Simulation summary

| Crystal | Space group | Case | Theory | Result |
|---|---|---|---|---|
| AgCd2GaS4 | Pmn2_1 | - | r2SCAN+rVV10 | rigidity modulus 18 GPa; Young's modulus E 48 GPa |
| La4AgTe3 | P2/c | - | DFT (r2SCAN) | net magnetic moment μ 0.00 Bohr magnetons per atom |
| scheelite-type erbium orthovanadate (114) surface | - | - | r2SCAN+rVV10 | surface energy per unit area 1.27 J m-2 |
| hcp Re | P63/mmc | - | r2SCAN+rVV10 | enthalpy of formation 0.00 eV/atom |
| Sc2TiN3 | P-3m1 | - | DFT (r2SCAN) | ρ 4.68 g/cc; signed distance to the hull of all other phases (positive above) 1 meV atom⁻¹; crystal binding energy relative to isolated atoms 6.62 eV/atom; N(EF) 0.22 per eV per atom |
| CaMg8Hg8Zn15Se32 | P-4 | - | HSEsol | calculated band-gap energy 1.93 eV |
| Mg3Te2Se | Cc | interstitial Al | the study of a defect in DD-RSH-CAM (with r2SCAN+rVV10's lattice and size correction) | DD-RSH-CAM donor ionization energy 0.69 eV; defect acceptor level above the VBM (DD-RSH-CAM) 3.34 eV; deepest defect level from the nearest band edge (DD-RSH-CAM) 1.54 eV |
| ordered Mg0.75Zn0.25Te | P-43m | sodium interstitial defect | r2SCAN+rVV10 | effective volume of one added sodium atom 21.7 Å³; ΔM_tot of the cell on adding one Na atom 0.00 Bohr magnetons |